We ran PBEsol on rhombohedral Ru2Ag2Co in R3m, No. 160 (spins 120° spiral) and found that its net spin moment is 0.0 Bohr magnetons per atom.
We ran r2SCAN+D3(BJ)-ATM on monoclinic C18H8N4O2 in C2/m, No. 12 (remark: doubtful) and found that its directionally averaged hole effective mass (harmonic mean) is 1.955 m0.
We ran PBEsol on cubic Rb3RhH6 in Fm-3m, No. 225 and found that its static relative permittivity is 8.
When monoclinic Cu2ZnSiTe3S in Pc, No. 7 is calculated with r2SCAN, the directionally averaged hole effective mass (harmonic mean) is 0.367 m0.
We ran AM05 on trigonal MoPd3Si5 in P3m1, No. 156 (remark: doubtful: it includes the strain energy of another functional's geometry) and found that its E_form is -0.1 eV per atom.
We ran WC on tetragonal Mg2SnSiAs4 in I-4, No. 82 and found that its optical absorption threshold at 10 per micron is 1.807 eV, its reflectance R at λ = 589 nm is 43.29 %, its refractive index n (λ = 589 nm) is 4.330, its optical constant k at λ = 589 nm is 1.460, its refractive index n (λ = 193 nm) is 1.218 and its optical constant k at λ = 193 nm is 2.433.
We ran r2SCAN on tetragonal Co2Pt2PdNi in P4mm, No. 99 (-0.75% biaxial strain in the (001) plane) and found that its net spin moment is 1.0 Bohr magnetons per atom.
When tetragonal MgMnPd6 in I4mm, No. 107 is calculated with PBEsol, the net spin moment is 0.6 Bohr magnetons per atom.
We ran r2SCAN+D3(BJ) on triclinic C6H8S4 in P1, No. 1 (at 4 GPa) and found that its volume per atom is 11 Å³ per atom.
We ran r2SCAN on tetragonal LaIrPdSb2 in P4/nmm, No. 129 (on the lattice of LaCoPdSb2) and found that its mean nearest-neighbour (NN) spacing is 2.730 Å and its mean Ir-site bond distance (CN = 5) is 2.563 Å.
When monoclinic CaAu2GeS2Se2 in C2, No. 5 (+1.2% biaxial strain in the (100) plane) is calculated with r2SCAN+D3(BJ), the volume per atom is 25 Å³ per atom.
We ran HSE12 on cubic La2Au6In in Fm-3m, No. 225 and found that its calculated band-gap energy is 0.0 eV.
We ran MACE-MPA-0 (machine-learned potential) on orthorhombic HfGeW2Si2 in Amm2, No. 38 and found that its lowest zone-center optical phonon frequency (negative if imaginary) is -98.16 cm-1.
We ran r2SCAN on orthorhombic ZrRhP in Pnma, No. 62 and found that its E_form is -1.4 eV per atom.
We ran PET-MAD-S 1.6 (machine-learned potential) on trigonal Ca3Mg6BiSb2As3 in P31m, No. 157 and found that its volume per atom is 26 Å³ per atom.
We ran PBEsol on rhombohedral HgZnSSe in R3m, No. 160 and found that its a is 4.033 Å, its lattice parameter c is 20.28 Å, its crystallographic density D_x is 6.574 g/cm3, its mean nearest-neighbour (NN) spacing is 2.442 Å, its smallest first-neighbour distance of mercury is 2.506 Å and its longest Hg–X distance (X = first-shell neighbor) is 2.613 Å.